Calculated properties

Zr2Ta3WC6 [P-3m1] by GGA-PBEsol => density of states within about 0.4 eV of the Fermi level 0.312 states/eV per atom
Ag2Cu5Al5 [P3m1], neutral V_Ag defect (next to 9 Ag and 3 Al), 48-atom cell by r²SCAN => density of states within about 0.4 eV of the Fermi level 0.306 states/eV per atom
HfZrSe2Te2 [P3m1], In_Zr defect (site 1 of 2), 1 in 6 by rVV10 => density of states within about 0.4 eV of the Fermi level 0.271 states/eV per atom
Zr2IrNi3Si4 [P-4m2] by r²SCAN => density of states within about 0.4 eV of the Fermi level 0.384 states/eV per atom
MgYAu4Al2 [R-3m], neutral V_Au defect (14-fold site), 32-atom cell by SCAN+rVV10 => density of states within about 0.4 eV of the Fermi level 0.365 states/eV per atom
BaAu11Zn [C2/m], In_Au defect (next to 8 Au and 2 Zn), 4.55% In by GGA-PBEsol => density of states within about 0.4 eV of the Fermi level 0.285 states/eV per atom
PtTa2S4Se2 [C2/m] by DFT-LDA => density of states within about 0.4 eV of the Fermi level 0.160 states/eV per atom
Sr2MgIr3Sb4 [P-4m2] by r2SCAN+SOC => density of states within about 0.4 eV of the Fermi level 0.485 states/eV per atom